Simulation summary

The point defect Ru_Ga in gallium phosphide (GaP) (charge -1, spin 1, about C3v symmetry, nucleus: P with 4 Ga at 2.35 to 2.37 Å, 5.95 Å from the atom with the most spin, mean of 6 alike) was studied in DFT-HSE06 (remark: the ground state is unsure; the isotropic part lacks core polarization), where its eigenvalue of A(³¹P) closest to zero equals 31.8 MHz, its ³¹P principal hyperfine coupling constant (intermediate in magnitude) equals 32.3 MHz and its largest-magnitude principal value of the ³¹P hyperfine tensor equals 42.1 MHz.
The point defect Ga_P in indium phosphide (InP) (charge +3, spin 1/2, about Cs symmetry, nucleus: P with 4 In at 2.56 to 2.59 Å, 3.21 Å from the atom with the most spin, mean of 2 alike) was studied in DFT-HSE06 (remark: this charge is never the stable one; the isotropic part lacks core polarization), where its eigenvalue of A(³¹P) closest to zero equals 86.9 MHz, its ³¹P principal hyperfine coupling constant (intermediate in magnitude) equals 88.7 MHz and its largest-magnitude principal value of the ³¹P hyperfine tensor equals 175 MHz.
Cd on Ga's site next to P on N's site in wurtzite GaN in P63mc (charge 0, spin 1/2, about Cs symmetry, nucleus: P with 3 Ga at 2.22 to 2.23 Å and 1 Cd at 2.42 Å, part of the defect and with the most spin) was studied in DFT-HSE06 (remark: the isotropic part lacks core polarization), where its eigenvalue of A(³¹P) closest to zero equals -82.7 MHz, its ³¹P principal hyperfine coupling constant (intermediate in magnitude) equals -82.9 MHz and its largest-magnitude principal value of the ³¹P hyperfine tensor equals 510 MHz.